Calculated properties

AlInN2(100) [Pmc2_1] [wurtzite (11-20)] with a Si(110) [Fd-3m] overlayer; r²SCAN+rVV10; work of separation (WoS) 2.47 J/m2; shortest nearest-neighbor distance across the interface 1.72 Å; interfacial dipole energy 1.04 eV
MoTe2(0001) [P6_3/mmc] with a MoS2(0001) [R3m] overlayer, coincidence cell 2; r²SCAN+rVV10; work of separation (WoS) 0.318 J/m2; shortest nearest-neighbor distance across the interface 3.59 Å; interfacial dipole energy 0.130 eV
P21 Te2O5(001) on P-3m1 Mg3Sb2(01-11), fit 4; r²SCAN+rVV10; work of separation (WoS) 2.42 J/m2; shortest nearest-neighbor distance across the interface 1.87 Å; interfacial dipole energy 0.589 eV
Ag2BaSnSe4(001) [I222] with a Te(10-10) [P3_121] overlayer; r²SCAN+rVV10; work of separation (WoS) 0.248 J/m2; shortest nearest-neighbor distance across the interface 3.10 Å; interfacial dipole energy -0.0930 eV
CuSbS2(001) [Pnma] with a SnSe(100) [Pnma] overlayer; r²SCAN+rVV10; work of separation (WoS) 0.440 J/m2; shortest nearest-neighbor distance across the interface 2.52 Å; interfacial dipole energy -0.405 eV
CdTe(110) [F-43m] with a LiC(101) [Immm] overlayer; r²SCAN+rVV10; work of separation (WoS) 0.228 J/m2; shortest nearest-neighbor distance across the interface 2.44 Å; interfacial dipole energy -1.66 eV
PdSe2(001) [Pbca] with a Ga2O3(100) [C2/m] overlayer; r²SCAN+rVV10; work of separation (WoS) 0.464 J/m2; shortest nearest-neighbor distance across the interface 2.88 Å; interfacial dipole energy 0.238 eV
Pmc21 InGaN2(100) [wurtzite (11-20)] on P-4m2 AlGaAs2(001) [zincblende (100)]; r²SCAN+rVV10; work of separation (WoS) 1.74 J/m2; shortest nearest-neighbor distance across the interface 1.91 Å; interfacial dipole energy -0.184 eV
BaHCl(101) [P4/nmm] with a Nb5Se4(110) [I4/m] overlayer; r²SCAN+rVV10 (remark: this method failed a lab check: work of separation); work of separation (WoS) 0.685 J/m2
GeO2(100) [P4_2/mnm] with a Hf2S(0001) [P6_3/mmc] overlayer; r²SCAN+rVV10 (remark: this method failed a lab check: work of separation); work of separation (WoS) 5.59 J/m2
P63/mmc Ru(0001) on I41/a BaWO4(101); r²SCAN+rVV10 (remark: this method failed a lab check: work of separation); work of separation (WoS) 0.641 J/m2
Sb2S3(100) [Pnma] with a HfGeTe4(010) [Cmc2_1] overlayer; r²SCAN+rVV10; work of separation (WoS) 0.368 J/m2; shortest nearest-neighbor distance across the interface 3.54 Å; interfacial dipole energy -0.163 eV